Simulation summary

Calculations on hexagonal AgSn (P63/mmc) with r2SCAN (remark: doubtful) yield a lattice constant c of 5.566 Å.
Calculations on tetragonal Ba2SrTi3O9 (P4/mmm) (-1.5% uniaxial strain along [100]) with r2SCAN yield a lattice constant c of 11.96 Å, a density of 5.791 g/cm³, a mean distance to the nearest neighbour of 2.131 Å, a shortest distance from O to its first shell of neighbours of 1.941 Å, a longest distance from O to its first shell of neighbours of 2.021 Å and a mean transverse strain of 0.397 %.
Calculations on Ga3NO3 (P63/m) (+2.4% biaxial strain in the (10-10) plane) with PBEsol yield a lattice constant c of 3.184 Å, a density of 4.816 g/cm³, a mean distance to the nearest neighbour of 1.863 Å, a shortest distance from Ga to its first shell of neighbours of 1.834 Å, a longest distance from Ga to its first shell of neighbours of 1.915 Å and a strain normal to the (10-10) plane of -2.487 %.
With PBE, we obtain for trigonal Ba3SiSe (P3m1) (remark: doubtful) a lattice constant c of 8.624 Å and a mean distance from the Ba site to its 10 nearest neighbours of 3.697 Å.
With PBEsol, we obtain for rhombohedral InGaSbBi (R3m) (+3% biaxial strain in the (10-10) plane) a lattice constant c of 23.08 Å, a density of 6.243 g/cm³, a mean distance to the nearest neighbour of 2.777 Å, a shortest distance from In to its first shell of neighbours of 2.872 Å, a longest distance from In to its first shell of neighbours of 2.882 Å and a strain normal to the (10-10) plane of -2.566 %.
With PBE, we obtain for AlB2-type zirconium diboride (+2.4% uniaxial strain along [11-20]) a lattice constant c of 3.523 Å, a density of 5.972 g/cm³, a mean distance to the nearest neighbour of 2.063 Å, a shortest distance from Zr to its first shell of neighbours of 2.541 Å, a longest distance from Zr to its first shell of neighbours of 2.563 Å and a mean transverse strain of -0.358 %. Experiment gives unstrained ZrB2 (P6/mmm) a density of 6.09 g/cm³ (X-ray density). Experiment gives unstrained ZrB2 (hexagonal, P6/mmm) a = 3.2, c = 3.5 Å.
Calculations on defect chalcopyrite CdIn2Se4 (I-4) (+3.6% biaxial strain in the (100) plane) with PBE yield a lattice constant c of 12.20 Å, a density of 5.019 g/cm³, a mean distance to the nearest neighbour of 2.654 Å, a shortest distance from In to its first shell of neighbours of 2.646 Å, a longest distance from In to its first shell of neighbours of 2.655 Å and a strain normal to the (100) plane of -4.131 %. Experimentally, unstrained CdIn2Se4 (β, I-4) has a = 5.81, c = 11.62 Å and a density of 5.54 g/cm³.
With PBEsol, we obtain for tetragonal HfTiZr2O8 (I-42m) (+2% biaxial strain in the (100) plane) a lattice constant c of 10.55 Å, a density of 6.679 g/cm³, a mean distance to the nearest neighbour of 1.979 Å, a shortest distance from Ti to its first shell of neighbours of 1.856 Å, a longest distance from Ti to its first shell of neighbours of 1.856 Å and a strain normal to the (100) plane of -1.294 %.